Simulation summary

B3PW91 gives Na1 Sc1 Se2 [R-3m, no. 166] a calculated energy gap of 2.61 eV.
DFT-HSE06 gives ordered Mg0.5Hg0.5S [Pmmn, no. 59] (on the lattice of MgCdS2) a calculated energy gap of 0.51 eV.
B3LYP predicts that In2TeS [Pmn21] (+2% uniaxial strain along [001]) has a calculated energy gap of 1.91 eV.
WC gives C1 Sn1 Y1 Zr1 [P-3m1, no. 164] (on the lattice of ScZrSnC) a calculated energy gap of 0.00 eV.